Within transition-state theory on optB88-vdW//r²SCAN+rVV10, the reaction O-[C5H15N2Si]* + HfCl4 → O-HfCl3* + [C5H15N2Si]Cl at a full inhibitor layer of tris(dimethylamino)(methyl)silane (bound by SiMe(NMe2)3 + H* → SiC5H15N2* + C2H7N; 1.4 per nm²) on amorphous SiO₂ with 4.1 OH/nm² (1.45 nm² cell, gas at 10 Pa) (remark: not checked against measurements; an unconfirmed saddle; one patch of a glass that a learned potential made; other bonds change too; the slab has a lower form; with estimated vibrations) is found to have a log10(k/s⁻¹) from the adsorbed state at 250 °C of -2.1.